Compound, Case, Theory, Remark, Shortest bond from adsorbate Co to surface Si [Å], Shortest bond from adsorbate Co to surface Co [Å], Shortest bond from adsorbate N to surface Si [Å], Longest C-N bond length within the adsorbate [Å], C-C bond length within the adsorbate [Å], Longest Co-N bond length within the adsorbate [Å]
Co(Me-amd)2 adsorbed on Si-terminated CoSi2(111) precovered with 5.4 CH3 per nm², "1.49 nm² cell, Me-amd: N,N'-dimethylacetamidinate", rev-vdW-DF2, the surface itself rearranges; an adsorbed state may be short-lived, 2.09, 2.58, 1.84, 1.46, 1.51, 1.95